DFT results

LaCuSi (#194)
functional: PBEsol
bulk resistivity at room temperature: 48.5 μΩ·cm

Dy4Se3 (R-3m)
functional: r2SCAN
bulk resistivity at room temperature: 82.3 μΩ·cm